Simulation summary

## monoclinic Rb3KSb2O5 (No. 8)
r2SCAN + spin-orbit coupling results
valence spin splitting: 0.00 meV
conduction spin splitting: 0.00 meV

## cubic Sr4Al6O12(SO4) (No. 217)
r2SCAN + spin-orbit coupling results
valence spin splitting: 0.00 meV
conduction spin splitting: 0.00 meV

## orthorhombic Sr2CaMoO6 (No. 59)
r2SCAN + spin-orbit coupling results
valence spin splitting: 0.00 meV
valence spin splitting coefficient α: 0.00 eV Å
conduction spin splitting: 0.00 meV
conduction spin splitting coefficient α: 0.00 eV Å

## monoclinic C15H20Cl2NRh (No. 11)
r2SCAN + spin-orbit coupling results
valence spin splitting: 0.00 meV
valence spin splitting coefficient α: 0.00 eV Å
conduction spin splitting: 0.00 meV
conduction spin splitting coefficient α: 0.00 eV Å